DFT results

Compound, Symmetry, System, Theory, Remark, Result
second transition state in the aqueous cleavage of the Si-Si bond of SiH2(OH)-Si(GeH3)3 (a cluster model of SiGe) by OH⁻, -, "3 further explicit waters, etchant at 1 mol/L, associative path; at this point: Si-Si breaks", B3LYP-D4/C-PCM, -, internuclear distance of the scissile Si–Si bond to the leaving group 2.988 Å; imaginary-mode frequency νi (magnitude) 38 cm-1
amorphous Ga-Zn oxide (Ga:Zn = 2:1), -, "O atom (bonded to 3 Ga and 1 Zn; to 2 Ga and 1 Zn without the defect; 2.46 Å from the defect) at an O vacancy holding one H (charge -1; as H on metal; the missing O was bonded to 2 Ga and 1 Zn; nearest metals Ga at 1.4 Å, Zn at 1.5 Å, Ga at 2.1 Å, Zn at 3.1 Å and Ga at 3.3 Å)", r2SCAN, "such values missed their lab check; a learned potential made the glass; metals trap two of the electrons, and in HSE06 such forms are almost never as stable as charge +1", ¹⁷O quadrupole coupling constant (C_Q) 2.49 MHz; quadrupolar asymmetry 0.65
monoclinic HfO2, -, "W at an interstitial site (W(i)), charge -1, spin 1/2, about C1 symmetry, nucleus: O with 3 Hf at 2.13 to 2.21 Å and 1 W at 2.14 Å, 2.14 Å from the atom with the most spin", HSE06, -, isotropic ¹⁷O HFCC 0.07 MHz; ¹⁷O anisotropic hfi parameter (A∥ − a)/2 -3.85 MHz; site spin magnetisation (Voronoi-cell integration) 0.033 electrons; net p-electron spin within the atom's projector augmented-wave sphere 0.007 electrons
interstitial H near the interface of pseudomorphic Si0.5Ge0.5 on Si(001), -, "6.8 Å into the Si from interface 1, bonded to 2 Si at charge +1, bonded to 1 Si at charge -1, Fermi level at the VBM of Si0.5Ge0.5, against H2 molecules", HISS, one site in one model; not checked against measurements, formation energy (q = +1) 1.23 eV; formation energy (q = 0) 1.87 eV; formation energy (q = -1) 2.24 eV
W(110)/a-Al2O3/W(110), -, model's only O atom bonded to two W and one Al in the amorphous Al2O3 in a stack, PBEsol on r2SCAN geometries, "atoms' shifts narrowly missed their lab check; one small model of the interface; the stack has a lower, rebuilt form; the shift's zero is unsure by a few tenths of an eV", initial-state O 1s binding-energy shift (relative to the mean line 3 to 5.5 Å from the metal in the amorphous Al2O3) 0.39 eV
lone Ti atom on a substrate-free h-BN monolayer with a four-atom hole left by taking out one B and its three nearest neighbours, -, -, HSE06+rVV10 on r2SCAN+rVV10 geometries, not checked against measurements; the top is a crossing of two electronic states; leaving the opening costs more, penetration barrier through the sheet from the landing site 0.06 eV
gas-phase dissociative electron attachment e⁻ + InCpMe → InMe⁻ + Cp, -, -, r2SCAN-D4//ωB97X-D3(BJ), not checked against measurements, thermochemical onset at 0 K 0.98 eV
monoclinic B4C, Cm, "Ta at an interstitial site (Ta(i)), chemical potentials referenced to the elemental phases", r2SCAN with HSE06 band edges, a lower state may be missing; not checked against measurements, defect formation enthalpy with the Fermi energy at midgap 7.41 eV; lowest-formation-energy charge state at midgap 1 e
glassy AlOF, -, "reaction Al(NMe2)* + 2 F* → Al vacancy + AlF2(NMe2)(g) at a top Al atom (originally bonded to 4 F and 2 O), rebuilt surface, 1.39 nm² simulation cell", HSE06-D3(BJ)//r2SCAN+rVV10, not checked against measurements; one site of one small amorphous model, E_des of the etch product 5.45 eV
"monoclinic Hf0.5Zr0.5O2, space group P21/c, doped with zinc (3.12% of cation sites) and containing 1.56% compensating oxygen vacancies", -, "on a (001) polar-phase template at -2% epitaxial strain, in its own energetically favored orientation, one Zr16Hf15ZnO63 quasirandom configuration", LDA, not checked against measurements, shortest axis of the pseudocubic unit cell 4.895 Å; second-longest pseudocubic lattice parameter 5.086 Å; longest cell edge in the pseudocubic setting 5.313 Å
"the aqueous conversion of [MnCl3(H2O)3] (octahedral, quintet) to [MnCl3(H2O)2] (square pyramidal, quintet)", -, balanced by liquid water, ωB97M-V/SMD//B3LYP-D4 with no outer waters, not checked against measurements, standard free energy change ΔG° at 25 °C 12.2 kJ mol⁻¹
gas-phase reaction Rh(cod)Cp → Rh(cyclo[CH2CH2CHCHCH2CHCHCH]) + CpH, -, "cod: 1,5-cyclooctadiene", transition-state theory on PBE0-D3(BJ) with Lindemann falloff, the same calculation in ωB97M-V missed its lab check on main-group rates; the saddle lies below the separated products; a ground state's spin is unsure, log10 of the rate constant in s⁻¹ at 300 °C in 100 Pa of N2 -17.2